DFT results

α-cristobalite SiO2(101) with 4.9 single silanols per nm², etch step (*O)3GeF + HCl(g) → (*O)2GeClF + *OH (HCl breaking the Ge-O back bond; Ge in place of the reacting Si atom), 1.63 nm² cell | RPBE//r²SCAN+rVV10 (remark: not checked against measurements) | initial-state adsorption energy E$_{ad}$ (negative for binding): 0.06 eV | E(product) − E(separated reactants): 0.42 eV | reaction energy at the most favourable site found (product relative to separated reactants): 0.09 eV
dimer-reconstructed Si(100)-(2×1) surface with each dimer atom capped by one H, etch step (*Si)2(*SiH)SiH + H2O(g) → (*Si)(*SiH)SiH(OH) + *SiH (H2O breaking the Si-Si back bond), surface unit cell of 1.18 nm² | ωB97M-V//r²SCAN+rVV10 (remark: not checked against measurements) | binding energy of the reactant on the surface before reaction (negative if bound): -0.26 eV | E(product) − E(separated reactants): -0.11 eV
clean Si(001)-(2×1), reaction PH3(g) → PH2* + H* (dissociative adsorption) at neighbouring atoms of two dimers in one row (bare Ge and bare Ge), surface cell area 2.36 nm² | RPBE//r²SCAN+rVV10 (remark: not checked against measurements; the adsorbed state is at another site) | pre-reaction adsorption energy, negative when bound: -0.68 eV